Si(100)-(2×1) with one OH and one H on each dimer, all OH on the same side of the row, versus amorphous SiO₂ with 4.1 OH per nm², initial uptake of tricarbonyl(trimethylenemethane)ruthenium with no inhibitor, partial pressure of the precursor: 10 Pa / transition-state theory on r2SCAN+rVV10 (no better than guessing on published processes) (remark: this method missed its lab check on sticking probabilities; first steps on ideal surfaces, not a film's selectivity; one patch of a glass that a learned potential made; the limits are for a further step that takes 1 s or no time; the reference surface relaxed to a lower form; the slab has a lower form; this approach missed its lab check on selectivity) / lower limit of log10 of the uptake rate on hydroxylated Si over that on SiO2 (150 °C): -4.7 / lower limit of log10 of the uptake rate on hydroxylated Si over that on SiO2 (250 °C): -6.2 / lower limit of log10 of the uptake rate on hydroxylated Si over that on SiO2 (350 °C): -7.1 / upper limit of log10 of the uptake rate on hydroxylated Si over that on SiO2 (150 °C): -3.7 / upper limit of log10 of the uptake rate on hydroxylated Si over that on SiO2 (250 °C): -1.4 / upper limit of log10 of the uptake rate on hydroxylated Si over that on SiO2 (350 °C): 0.9